DFT results

crystal  space group  system  functional  mid-gap defect formation energy in the most favourable chemical-potential limit [eV]
beryllium diphosphide (BeP2)  C2/c, No. 15  Ge-on-P substitution (Ge_P)  the study of a defect (r2SCAN, against HSE06's band edges)  1.36
In6WO12  R-3, No. 148  F-on-O substitution (F_O)  the study of a defect (r2SCAN, against HSE06's band edges, with one trapped carrier's self-interaction removed)  -1.18